Computed values

CSiGe$_2$ in #25 was studied in GAM, where its average DOS within approximately ±0.2 eV of the Fermi level equals 0.227 states/eV per atom and its ⟨v$_F$⟩ equals 8.900 10⁵ m/s.